HfSnSi2O8 in I-4m2 by GGA-PBE → second-order elastic constant C13 138.3 GPa, second-order elastic constant C33 436.1 GPa, second-order elastic constant C44 92.13 GPa
ordered MgSe0.25Te0.75 in Cm, under biaxial strain of +3% in the (001) plane by B3LYP → calculated band-gap energy 3.06 eV